When the reaction MoO2(acac)2* → MoO2(CH3C(O)CHC(CH2)O)(acac)* + H* on Mo(111) (acac: acetylacetonate) is calculated with r2SCAN+rVV10//rev-vdW-DF2 (remark: the same calculation in rev-vdW-DF2 missed its lab check), the energy barrier for the surface reaction from the adsorbed initial state is 0.31 eV and the energy of the activated complex relative to the reactant in the gas phase is -7.51 eV. When an ordered monolayer of the thiol C6HF5S (R-SH → RS* + ½ H2, R = pentafluorophenyl) on bare Ni(111) (3.21 molecules per nm², 2 per cell) is calculated with r2SCAN+rVV10 on rev-vdW-DF2 geometries (remark: not checked against measurements), the SAM formation energy per molecule vs the unfunctionalized surface and gas-phase precursor (negative if exothermic) is -2.24 eV and the bare-substrate work function is 5.01 eV. When a Zn atom (neighbours O at 1.92, 1.93, 2.02 and 2.03 Å; nearest metal Zn at 2.74 Å; 2.27 Å from the defect) at interstitial H (charge +1; as a hydroxyl; nearest metals Zn at 2.3 Å, In at 2.4 Å, In at 2.6 Å, In at 2.7 Å and In at 3.5 Å) in amorphous InGaZnO_x (In/Ga/Zn molar ratio 3/2/1) is calculated with HSE06 ΔSCF on r2SCAN geometries (remark: not checked against measurements; a learned potential made the glass; without the cell's charged background, about 0.2 eV higher per unit of positive charge), the ΔE$_B$(Zn 2p) with respect to the pristine-film Zn average is 0.18 eV. When the F$_{O}$–Nb$_{Hf}$ complex in monoclinic HfO$_2$ (in its lowest form at each charge) is calculated with HSE (remark: not checked against measurements), the (1+/0) CTL above the VBM is 4.08 eV, the pressure coefficient of the (+1/0) charge transition level with respect to the valence band edge is 19 meV/GPa and the pressure coefficient of the energy separation from the (+1/0) level up to the CBM is -19 meV/GPa. When Ru on Al's site in InAl3P4 in P-43m (an ordered alloy) is calculated with G0W0 from r2SCAN + r2SCAN relaxation energies (remark: less sure for a partly filled d or f shell; the host's gap may be too narrow; not converged with the cell's size; not checked against measurements), the (1+/0) CTL above the VBM is 1.15 eV. We ran ωB97M-V//ωB97X-D3(BJ) on the reactant complex of the gas-phase protolysis Rh(OH)2Cl + H2O → Rh(OH)3 + HCl (singlet) (remark: not checked against measurements) and found that its enthalpy minus the summed enthalpies of the isolated reactants, all at 298 K is -69.9 kJ mol⁻¹. When gaseous Cr(C6H6) (name: (benzene)chromium) is calculated with ωB97M-V//ωB97X-D3(BJ), the ΔE for cation relaxation from the neutral equilibrium structure is -0.23 eV and the E⁻(R$_{anion}$) − E⁻(R$_{neutral}$) for an anion made of weakly interacting fragments is -0.59 eV. When the point defect P$_{Ga}$ in zinc-blende GaP (charge +1, spin 1/2, about C3v symmetry, nucleus: P with 3 Ga at 2.34 to 2.35 Å and 1 P at 2.57 Å, with the most spin) is calculated with HSE (remark: the isotropic part lacks core polarization), the ³¹P Fermi contact hyperfine constant is 672 MHz and the ³¹P anisotropic hyperfine coupling constant b (A∥ = a + 2b) is 132 MHz. We ran r2SCAN+rVV10//rev-vdW-DF2 on CH$_3$CH$_2$I(a) → CH$_2$CH$_2$I(a) + H(a) on the Ru(0001) surface with a preadsorbed oxygen density of 9.8 atoms/nm² (1.02 nm² cell) (remark: not checked against measurements) and found that its ΔE$_r$ (each adsorbed species calculated separately) is 0.62 eV. When ZnTe (F-43m) with Al on 6.25% of the Zn sites (1.1×10²¹ cm⁻³) (periodic array of neutral dopants, at the undoped r2SCAN+rVV10 lattice) is calculated with r²SCAN (remark: the same calculation in HSE06 missed its lab check), the SOC-induced change in the optical effective mass (undoped host, rigid-band approximation, same electron concentration) is 1 %. When SiH3Cl adsorbed on Ni/Si-terminated NiSi(111) precovered with 1.9 (Cp) per nm² (1.54 nm² cell) is calculated with optB88-vdW//rev-vdW-DF2 (remark: the same calculation in rev-vdW-DF2 missed its lab check on clean surfaces; an adsorbed state may be short-lived), the E$_{ad}$ (negative = bound) is -0.45 eV. We ran rev-vdW-DF2 on the band of the antisymmetric C-H stretch of CH2 bonded to two C (mixed with the antisymmetric C-H stretch of CH2 bonded to C and Si; antisymmetric C-H stretch of CH3 bonded to C; one mode per cell) at the reacting site after the step O-H* + O-Si(nPr)Cl2* → (O)2Si(nPr)Cl* + HCl (earlier: Si(nPr)Cl3 binds at O-H and loses Cl as HCl) on amorphous SiO$_2$ surface model (OH coverage = 4.1 nm⁻²) (1.5 nm² cell) (remark: one small patch, and a learned potential made the glass; the product may have lower forms) and found that its average length of the bonds undergoing the stretching vibration is 1.104 Å. When one adsorbed Pd atom on an Os(0001) substrate is calculated with GGA-PBEsol (remark: the same calculation in r2SCAN+rVV10 missed its lab check on barriers), the E$_d$ (hopping, easiest direction) is 0.211 eV. When Ta_Ni in a-Ni$_{50}$Ta$_{50}$ (mean over sites) is calculated with r²SCAN (remark: not checked against measurements; a learned potential made the glass; only 2 sites gave a value; sites were chosen for an easy hop of the host's atom), the solute–vacancy binding energy for an adjacent Ni vacancy (positive = attraction) is 0.21 eV. We ran HSE on the point defect Cd$_{In}$ in bixbyite In$_2$O$_3$ (on the In site with 6 O neighbours at a mean 2.19 Å, net spin 2 μB at charge +1 and 1 μB at charge 0) (remark: the same atoms are lower as another defect; such values missed their lab check) and found that its Franck–Condon relaxation energy in charge state +1 after a vertical transition from charge state 0 is 0.54 eV, its HR factor, q = +1, starting at the q = 0 geometry is 18, its effective vibrational energy ħΩ of the charge +1 state along the +1/0 configuration coordinate is 22 meV, its Franck–Condon relaxation energy in charge state 0 after a vertical transition from charge state +1 is 0.74 eV, its HR factor, q = 0, starting at the q = +1 geometry is 23 and its effective vibrational energy ħΩ of the charge 0 state along the +1/0 configuration coordinate is 26 meV. When a C atom (bonded to 2 C and F) of intact adsorbed hexafluorobutadiene on bare AlN(10-10) (coverage 1.08 per nm²) is calculated with r2SCAN on r2SCAN+rVV10 geometries (remark: at best metastable, as a reacted form is lower), the ground-state QTAIM charge of C is 0.38 e. We ran HSE on F on O's site in amorphous In-Ga-Zn oxide (In:Ga:Zn = 10:1:1) (at an O site originally bonded to Ga at 1.86 Å, In at 2.18 Å, In at 2.24 Å, In at 2.28 Å) (remark: a learned potential made the glass; not checked against measurements; one site in one model; includes a lasting rearrangement of the glass) and found that its Fermi level, counted upwards from the conduction band minimum, at which the ion takes two electrons and parts into a neutral O vacancy and a distant ion (charge +1) is 0.71 eV. We ran r2SCAN+rVV10 on initially bare GaN(10-10), after replacing 2 N by 3 O at 4.1 places per nm² (0.99 nm² cell) and found that its surface-modification-induced change in vacuum level relative to the electrostatic potential at the slab center is 1.23 eV. When the recoil ejection of Al from the surface of initially adsorbate-free Al(110) slab with O added at an areal density of 1.1 nm⁻² (kick along the outward normal to the Al atom, which has 6 Al-Al and 1 Al-O bonds to the surface and lies 0.43 Å below the highest atom, 0.90 nm² cell at 0 K) is calculated with r²SCAN (remark: this method missed its lab check on differences between elements' cohesive energies), the ΔE for removal of neutral Al to infinity (all atoms frozen) is 4.64 eV. When Al segregated to the coincidence interface between Ru(0001) and O-terminated alpha-quartz SiO$_2$(0001) (most stable interstitial site, one solute atom per 0.82 nm², matched at 13:4 surface cells, rotated by 13.9°, SiO2 strained by -0.9% and -0.9%) is calculated with r²SCAN (remark: not checked against measurements; an idealized interface, with no sites tried inside the SiO2; may depend strongly on the coverage), the E$_{seg}$ vs. substitutional solute in bulk Ru (E$_{seg}$ < 0: segregation favored) is -3.00 eV. We ran PBE0-D3(BJ)//ωB97X-D3(BJ) on gaseous InCl3(CO) (name: carbonyltrichloroindium) (remark: not checked against measurements; another form is lower in this method) and found that its AEA (anion consists of loosely bound fragments) is 2.15 eV and its negative-ion vertical detachment energy (ion made up of loosely held fragments) is 3.46 eV. We ran r2SCAN-D4//ωB97X-D3(BJ) on gas-phase ligand exchange between NbHCl$_4$ and AlH$_3$ to form NbH$_2$Cl$_3$ and AlH$_2$Cl (remark: not checked against measurements) and found that its heat of reaction ΔH at 298 K is -23.1 kJ mol⁻¹. When the entrance-channel complex of gas-phase protonolysis, Mo(N(CH$_3$)$_2$)4 + HCOOH → Mo(N(CH$_3$)$_2$)3(HCOO) + HN(CH$_3$)$_2$ (singlet) is calculated with ωB97X-D3(BJ), the interatomic distance R(Mo-N) for the bond cleaved during the reaction is 1.98 Å, the MBO(Mo–N) for the bond broken during the reaction is 0.76, the interatomic distance R(H-O) for the bond cleaved during the reaction is 1.03 Å, the MBO(H–O) for the bond broken during the reaction is 0.83, the separation of the molybdenum and oxygen atoms between which the reaction forms a bond is 3.73 Å and the Mayer bond order of the Mo–O bond formed in the reaction is 0.00. We ran r2SCAN+rVV10 on Hf$_{0.5}$Zr$_{0.5}$O$_2$ in the tetragonal P42/nmc structure with Al replacing 6.25% of the cations and F replacing 3.12% of the anions (stress-free, one quasi-random Hf15Zr15Al2O62F2 cell) and found that its effective CN of O is 3.2, its average first-shell bond length of O is 2.111 Å, its effective CN of F is 1.9 and its average first-shell bond length of F is 2.068 Å. When atomic S on the Al-terminated γ-TiAl(110) surface (indices of the four-atom cell, 1.5 S atoms/nm², most stable site) is calculated with r2SCAN+rVV10 on rescaled rev-vdW-DF2 geometries (remark: the same calculation in rev-vdW-DF2 missed its lab check on pure metals; the slab may have a lower magnetic state), the S adsorption energy E$_{ads}$ referenced to gas-phase H$_2$S minus H$_2$ (negative values are exothermic) is -2.28 eV. When the point defect B$_{As}$ in cubic ordered AlSb$_{0.125}$As$_{0.875}$ in F$\bar{4}$3m (an ordered alloy, on the 4b site with 4 Al neighbours at a mean 2.48 Å) is calculated with DD-RSH-CAM, the nearest-neighbour distance d$_{NN}$ of B (neighbour: Al), charge -1 is 2.10 Å, the B off-site displacement, q = -1 is 0.01 Å, the nearest-neighbour distance d$_{NN}$ of B (neighbour: Al), charge -2 is 2.10 Å and the B off-site displacement, q = -2 is 0.02 Å. We ran TASK on an interstitial O atom near the interface of a HfO$_2$ layer on Si(001) (0.7 Å into the Si from interface 1, the upper (001) face of Si against HfO2, bonded to 2 Hf + 1 Si at charge 0, bonded to 3 Hf at charge -2) (remark: one site in one model; includes a wider rearrangement of the stack; its rebonding leaves an atom further out short of a bond; the defect moves or rebonds away from this site; not converged with the cell's size; its depth differs with its charge; the same calculation in HSE06 missed its lab check) and found that its effective Hubbard correlation energy U of the defect at charge -1 is -2.45 eV. When the rearranged defect that replaces one Zr with B in orthorhombic ZrSi$_2$ in Cmcm is calculated with PBEsol + defect scattering theory (remark: not checked against measurements; less reliable, as a host atom has left its site), the orientationally averaged specific residual resistivity (dilute limit) is 36.4 μΩ cm per at.%. We ran r²SCAN on vacancy-trapped hydrogen in tetragonal Ta in P4$_2$/mnm (the lowest of the inequivalent Ta sites, H next to 4 Ta) and found that its interstitial H–vacancy binding energy without zero-point correction (positive = attractive) is 0.23 eV and its interstitial H–vacancy binding energy including zero-point energy (positive = attractive) is 0.29 eV. When a free-standing ZrO$_2$ slab (parent phase: monoclinic P21/c, orientation: (111), cation layers: 6) (bare, doped with 2 Al for Zr and 1 O vacancy per 49 Å² cell, dopants in the second cation layer) is calculated with one-shot HSE06 on r2SCAN+rVV10 orbitals and geometries (remark: the same calculation in r2SCAN+rVV10 missed its lab check), the solute segregation energy E$_{segr}$ from the film's mid-thickness (negative for favourable segregation) is -0.469 eV per Al. We ran r²SCAN on an O atom (bonded to 4 Zn; 3.64 Å from the defect) at interstitial H (charge -1; as a hydroxyl; nearest metals Zn at 2.4 Å, Zn at 2.6 Å, Zn at 2.6 Å, Zn at 2.6 Å and Zn at 2.7 Å) in amorphous ternary oxide containing gallium and zinc in a mole ratio of 1 to 2 (remark: not checked against measurements; a learned potential made the glass; metals trap two of the electrons, and in HSE06 such forms are almost never as stable as charge +1; includes a lasting rearrangement of the glass; without the cell's charged background, about 0.2 eV higher per unit of positive charge; with the core hole its sign may differ) and found that its initial-state O 1s core-level shift (CLS) from the mean O binding energy in the defect-free film is 0.00 eV and its change in the atom's initial-state O 1s binding energy on introducing the defect is 0.00 eV. When the S$_{C}$–Ti$_{Si}$ complex in 4H-SiC in P6$_3$mc (4H polytype, charge 0, spin 1, on the quasi-cubic site of C and the quasi-cubic site of Si, about C3v symmetry, nucleus: Si with 4 C at 1.81 to 1.91 Å, 3.17 Å from the atom with the most spin, mean of 6 alike) is calculated with HSE (remark: the isotropic part lacks core polarization), the A$_{iso}$(²⁹Si) is -5.63 MHz and the anisotropic ²⁹Si hyperfine constant b (A∥ = a + 2b) is -0.43 MHz.